First-principles data

formula, system, functional, remark, ²⁹Si isotropic hyperfine coupling constant [MHz], anisotropic ²⁹Si hyperfine constant b (A∥ = a + 2b) [MHz]
diamond cubic silicon, "substitutional Zn atom, charge -1, spin 1/2, about Cs symmetry, nucleus: Si with 3 Si at 2.34 to 2.35 Å and 1 Zn at 2.50 Å, with the most spin", r2SCAN on HSE06 geometries, the isotropic part lacks core polarization, -125, -34.3